DFT results

r2SCAN ΔSCF on r2SCAN+rVV10 geometries run on hydroxylated monoclinic HfO2(-111) surface (2.3 terminal OH/nm², 2.3 bridging OH/nm²), surface Hf atom (bonded to 6 O, and to N of the adsorbate; 1.5 Å below the adsorbate-free surface's top heavy atom) beside intact adsorbed SiH(NMe2)3, coverage 0.76 × 10¹⁴ cm⁻² (remark: its lab check passed, but had no case like this; less sure for a transition metal in a compound) finished: EB(Hf 4f7/2) − EB(substrate Hf 4f7/2) = 0.19 eV, Hf 4f7/2 initial-state shift vs. the substrate line = 0.17 eV, ΔBE_final(Hf 4f7/2) vs. substrate peak = 0.02 eV